formula; symmetry; system; functional; remark; energy of substitution [eV]
Pb₄CdSe₂Te₃; No. 8; substitutional sulfur impurity at the selenium site (next to 3 Cd and 3 Pb), 1/6 substitution; r²SCAN; -; 0.09
ordered Cd₀.₂₅Hg₀.₇₅S; No. 31; substitutional gold impurity at the cadmium site, 1/4 substitution; HSE06; doubtful: it includes the strain energy of another functional's geometry; 2.81
ordered Rb₂Cd₀.₅Zn₀.₅Sn; No. 12; substitutional silver impurity at the zinc site, 1/4 substitution; r²SCAN+D3(BJ)-ATM; doubtful: it includes the strain energy of another functional's geometry; 0.48
ordered W₀.₅Mo₀.₅STe; No. 6; substitutional arsenic impurity at the tellurium site (site 2 of 4), 1/8 substitution; HSE06; doubtful: it includes the strain energy of another functional's geometry; 0.86
Ge; P-3m1; Be substituting for Ge, 1 in 36; vdW-DF3-opt1; doubtful; 0.70
B2 VRu; Pm-3m; Sr substituting for V, 1 in 16; GGA-PBEsol; -; 3.44
TlInTiF6; Cm; S substituting for F (site 3 of 4), 1 in 24; r²SCAN; -; 4.19
Ge₂Bi₂Te₅; No. 160; substitutional antimony impurity at the germanium site (site 2 of 2), 1/8 substitution; optB86b-vdW; doubtful: it includes the strain energy of another functional's geometry; 0.39
V₃Al₂C; No. 213; substitutional nitrogen impurity at the carbon site, 1/4 substitution; OFR2; -; -1.57
PtPd₂Te₄Se₂; No. 8; substitutional chlorine impurity at the selenium site (next to 3 Pd), 1/6 substitution; optB86b-vdW; doubtful: it includes the strain energy of another functional's geometry; -0.44
Sc₂TiNbGe₂; No. 115; substitutional yttrium impurity at the scandium site, 1/8 substitution; r²SCAN+SOC; -; 0.17
HgZn₂Te₃; No. 6; substitutional aluminum impurity at the zinc site (site 4 of 4), 1/8 substitution; r²SCAN+rVV10; doubtful; 0.99
Mg₂RhGa; No. 194; substitutional silicon impurity at the gallium site, 1/8 substitution; optB88-vdW; doubtful: it includes the strain energy of another functional's geometry; -0.09
HfZrTi₄N₆; No. 156; substitutional oxygen impurity at the nitrogen site (site 2 of 6), 1/24 substitution; r²SCAN+D3(BJ); -; -1.32
Y₆CoCu₅; No. 12; substitutional gold impurity at the copper site (site 2 of 3), 1/10 substitution; HSE06; -; -1.22
BaAgSbSe3; P21/m; Mg substituting for Sb, 1 in 4; GGA-PBEsol; -; -1.63
Ru3NiAl4; I4/mmm; Fe substituting for Ni, 1 in 4; GGA-PBEsol; -; 0.95
LuCo3B2; P6/mmm; Sc substituting for Lu, 1 in 6; r²SCAN; -; -0.11
NiAg4Al5; Pm; In substituting for Al (site 1 of 5), 1 in 20; GGA-PBEsol; -; 0.48
δ-Pd₂Al₃; No. 164; substitutional germanium impurity at the aluminum site (11-fold site), 1/27 substitution; r²SCAN; -; 0.96
MgYAg₆; No. 12; substitutional hafnium impurity at the yttrium site, 1/4 substitution; rev-vdW-DF2; doubtful: it includes the strain energy of another functional's geometry; 0.90
InAl3AsSb3; P1; S substituting for As, 1 in 4; PET-OMAD-S (machine-learned potential); -; -0.32
Nb₆Mo₅Al; No. 12; substitutional zirconium impurity at the niobium site (next to 2 Al, 6 Mo and 6 Nb), 1/12 substitution; LDA; doubtful: it includes the strain energy of another functional's geometry; 0.12
ytterbium oxybromide (YbOBr); No. 129; substitutional chlorine impurity at the bromine site, 1/8 substitution; r²SCAN+D3(BJ); -; -0.33